Compound	Symmetry	Method	Remark	Result
K3La3Te2S4	R-3m	r²SCAN+rVV10	-	magnetization M 0.00 Bohr magnetons per atom
cesium hexachloroniobate(V)	R-3m	r2SCAN meta-GGA	-	ε∞ (r2SCAN) 3.42
SrB2O3F2	P2_12_12_1	r2SCAN meta-GGA	-	magnetization M 0.00 Bohr magnetons per atom
intermetallic Ni2Al	Pnma	r2SCAN meta-GGA	-	crystal density 7.12 g cm⁻³; energy relative to the most stable decomposition products 16 meV atom⁻¹; crystal binding energy relative to isolated atoms 4.80 eV/atom; density of states at the Fermi energy 0.62 per eV per atom
lithium hexafluoromanganate(IV)	P-3m1	r2SCAN meta-GGA	the magnetic order is undecided	largest local moment 2.45 μB; magnetization 0.39 T
Na(ClO4)He4	P-42m	PBE0	-	E_f -0.31 eV/atom
rubidium titanium vanadium fluoride (Rb2TiVF6)	C2/m	r²SCAN+U	the magnetic order is undecided	largest local moment 2.19 μB; magnetization 0.07 T; energy by which FM order is favored over the best competing order -122 meV per magnetic atom
LiH2AsO4	P42cm	r²SCAN+rVV10	-	crystal density 2.91 g cm⁻³; energy relative to the most stable decomposition products 54 meV atom⁻¹; crystal binding energy relative to isolated atoms 4.05 eV/atom
OsReO4	C2/m	r2SCAN meta-GGA	-	volume per atom 10.7 Å^3/atom
Cd(OH)F·H2O	Cm	r²SCAN+D4	-	E_f -1.39 eV/atom
FeSiN2	Pna2_1	r2SCAN meta-GGA	-	magnetization M 0.00 Bohr magnetons per atom
cesium praseodymium selenide (CsPrSe2)	R-3m	DFT (PBE)	4f moments left out	magnetization M 0.00 Bohr magnetons per atom
CrB4	P42/mnm	r2SCAN meta-GGA	-	magnetization M 0.00 Bohr magnetons per atom
RaBa2WO6	I4/m	HSE06 hybrid DFT	-	calculated VBM–CBM gap 4.05 eV
Hf2Ni3Si	P63/mmc	r2SCAN meta-GGA	-	crystal density 11.35 g cm⁻³; energy relative to the most stable decomposition products 50 meV atom⁻¹; crystal binding energy relative to isolated atoms 5.88 eV/atom; density of states at the Fermi energy 0.72 per eV per atom
cesium chromium sulfide (Cs5CrS4)	P4_2/nmc	DFT (PBE)	-	volume per atom 41.7 Å^3/atom